Task: estimate the HSE06 on r2SCAN geometries result for an O atom (bonded to 2 In and 1 Ga; 3.34 Å from the defect) at an O vacancy holding one H (charge -1; as H on metal; the missing O was bonded to 3 In and 1 Ga; nearest metals Ga at 1.5 Å, Zn at 1.9 Å, Ga at 2.2 Å, Zn at 3.2 Å and Ga at 3.3 Å) in InGaZnO₄ in the amorphous state (remark: such values missed their lab check; a learned potential made the glass; metals trap two of the electrons, and in HSE06 such forms are almost never as stable as charge +1).
Answer: ¹⁷O quadrupole coupling constant (C_Q) 5.62 MHz

Q: What does r2SCAN meta-GGA give for an O atom (bonded to 1 In and 2 Zn; to 2 In and 2 Zn without the defect; 3.15 Å from the defect) at an O vacancy (charge 0; the missing O was bonded to 1 In, 1 Ga and 2 Zn; nearest metals Zn at 1.7 Å, In at 1.7 Å, Ga at 2.0 Å, Zn at 2.4 Å and Zn at 3.5 Å) in amorphous In-Ga-Zn-O (In:Ga:Zn = 2:1:3) (remark: such values missed their lab check; a learned potential made the glass; it may ionize in a larger cell; includes a lasting rearrangement of the glass)?
A: The ¹⁷O quadrupole coupling constant (C_Q) is 4.02 MHz and the ηQ is 0.70.

Task: estimate the HSE06 on r2SCAN geometries result for an O atom (bonded to 2 In and 1 Ga; 3.58 Å from the defect) at an O vacancy (charge 0; the missing O was bonded to 1 In and 2 Ga; nearest metals In at 1.6 Å, Ga at 1.7 Å, Ga at 2.1 Å, Ga at 3.5 Å and Ga at 3.7 Å) in amorphous In-Ga-Zn-O (In:Ga:Zn = 1:2:1) (remark: such values missed their lab check; a learned potential made the glass).
Answer: ¹⁷O quadrupole coupling constant (C_Q) 5.40 MHz

Q: What does r2SCAN meta-GGA give for an O atom (bonded to 4 In; 2.68 Å from the defect) at an O vacancy holding two H (charge 0; as two H on metals; the missing O was bonded to 4 In; nearest metals In at 2.0 Å, In at 2.2 Å, In at 2.3 Å, In at 2.6 Å and In at 3.7 Å) in In₂O₃ in the amorphous state (remark: such values missed their lab check; a learned potential made the glass)?
A: The ¹⁷O quadrupole coupling constant (C_Q) is 3.20 MHz and the ηQ is 0.24.

Q: What does HSE06 on r2SCAN geometries give for an O atom (bonded to 4 Zn; 2.31 Å from the defect) at interstitial H (charge +1; as a hydroxyl; nearest metals Zn at 2.3 Å, Zn at 2.4 Å, Zn at 2.5 Å, Zn at 2.7 Å and Zn at 2.7 Å) in amorphous Ga-Zn-O with Ga:Zn = 1:5 (remark: such values missed their lab check; a learned potential made the glass; includes a lasting rearrangement of the glass)?
A: The ¹⁷O quadrupole coupling constant (C_Q) is -2.03 MHz.

Task: estimate the r2SCAN meta-GGA result for an O atom (bonded to 1 In and 2 Ga; 3.00 Å from the defect) at interstitial H (charge -1; as H on metal; nearest metals Zn at 1.7 Å, Ga at 1.7 Å, Ga at 3.1 Å, Ga at 3.4 Å and Zn at 3.5 Å) in amorphous In-Ga-Zn oxide (In:Ga:Zn = 2:2:1) (remark: such values missed their lab check; a learned potential made the glass; usually not the lowest form at this charge).
Answer: ¹⁷O quadrupole coupling constant (C_Q) 5.37 MHz and ηQ 0.57

Task: estimate the r2SCAN meta-GGA result for an O atom (bonded to 1 In and 2 Ga; 3.28 Å from the defect) at interstitial H (charge -1; as H on metal; nearest metals Ga at 1.6 Å, Zn at 2.1 Å, Zn at 3.0 Å, In at 3.2 Å and Zn at 3.3 Å) in amorphous In-Ga-Zn-O (In:Ga:Zn = 1:1:2) (remark: such values missed their lab check; a learned potential made the glass; usually not the lowest form at this charge; includes a lasting rearrangement of the glass).
Answer: ¹⁷O quadrupole coupling constant (C_Q) 5.15 MHz and ηQ 0.15

Q: What does r2SCAN with semicore states give for an O atom (bonded to 2 In and 2 Zn at 1.92 to 2.17 Å) in amorphous In-Ga-Zn-O (In:Ga:Zn = 4:2:3) (quenched sample no. 2, free of defects) (remark: such values missed their lab check; a learned potential made the glass)?
A: The ¹⁷O quadrupole coupling constant (C_Q) is 0.72 MHz.